{"compound": "rutile tin dioxide", "system": "ε_biax = +2% in the (100) plane", "method": "optB88-vdW", "energy relative to the unstrained structure [meV atom⁻¹]": 7.417, "average in-plane stress (tensile positive) [GPa]": 4.833}
{"compound": "monoclinic Ir₄In₄AlB", "space_group": "C2/m, No. 12", "method": "HSE06", "DOS within ~0.4 eV of EF [states/eV per atom]": 0.273, "Voigt–Reuss–Hill shear modulus [GPa]": 68.86, "Young's modulus E in the Hill approximation [GPa]": 181.0, "maximum zone-centre vibrational frequency of the computational cell [cm-1]": 674.3, "isotropic Poisson ratio (VRH)": 0.314, "speed of sound (longitudinal, polycrystalline) [km/s]": 4.491}
{"compound": "rhombohedral Ca₂LaP₂", "space_group": "R3̄m, No. 166", "method": "r2SCAN+D3(BJ)", "remark": "without LO-TO splitting", "highest phonon wavenumber at q = 0 (without LO–TO splitting) [cm-1]": 295}
{"compound": "tetragonal Al₆As₅Sb", "space_group": "P4̄m2, No. 115", "system": "under 1 GPa pressure", "method": "r²SCAN", "lattice constant a [Å]": 4.058, "lattice constant c [Å]": 17.18, "mass density [g/cm3]": 3.863, "mean NN distance [Å]": 2.472, "shortest bond length from As to its first coordination sphere [Å]": 2.460, "maximum first-shell As–neighbour separation r_max [Å]": 2.462}
{"compound": "cubic TaHfWMo", "space_group": "F4̄3m, No. 216", "system": "same cell size and shape as TaNbWMo", "method": "HSE06", "DOS within ~0.2 eV of EF [states/eV per atom]": 0.934, "mean carrier speed at the Fermi energy [10⁵ m/s]": 6.630}
{"compound": "monoclinic Be₂Hg₄TeSe₅", "space_group": "Cm, No. 8", "system": "ε_biax = -4.5% in the (001) plane", "method": "r²SCAN", "minimum optical phonon frequency ω_min at the Γ point (imaginary modes negative) [cm-1]": 23.66}
{"compound": "trigonal TaVSiC₃", "space_group": "P3m1, No. 156", "method": "PBEsol+SOC", "DOS within ~0.2 eV of EF [states/eV per atom]": 0.541}
{"compound": "monoclinic Be₂Si₂PSb₃", "space_group": "C2, No. 5", "method": "PBEsol", "minimum optical phonon frequency ω_min at the Γ point (imaginary modes negative) [cm-1]": 86.06}
{"compound": "Be3ZnO4", "space_group": "I-42m", "method": "r²SCAN", "ΔHf [eV atom⁻¹]": -2.59}
{"compound": "monoclinic In₂Al₂P₃Sb", "space_group": "Cm, No. 8", "method": "r²SCAN", "minimum optical phonon frequency ω_min at the Γ point (imaginary modes negative) [cm-1]": 55.97}
{"compound": "monoclinic Fe₆CoNi₂Pd₃", "space_group": "C2/m, No. 12", "method": "EAM (force field)", "Voigt–Reuss–Hill shear modulus [GPa]": 47.82, "Young's modulus E in the Hill approximation [GPa]": 129.8, "maximum zone-centre vibrational frequency of the computational cell [cm-1]": 269.3, "ΔH_mix relative to Fe₂NiPd (Cmmm) and Fe₂CoPd (Cmmm) [meV atom⁻¹]": 0.071, "isotropic Poisson ratio (VRH)": 0.357, "speed of sound (longitudinal, polycrystalline) [km/s]": 4.836}
{"compound": "monoclinic Mg₂NiN₂", "space_group": "C2/m, No. 12", "system": "ε_biax = -1.5% in the (001) plane", "method": "PBEsol", "remark": "without LO-TO splitting", "highest phonon wavenumber at q = 0 (without LO–TO splitting) [cm-1]": 711}